ordered Cs₀.₅Li₀.₅Br₀.₇₅Cl₀.₂₅ (space group P4mm); DFT-r2SCAN; volume 33 Å3/atom
Hf₄Ta₂In₅ (space group C2/c); SevenNet-0 (machine-learned potential); volume 22 Å3/atom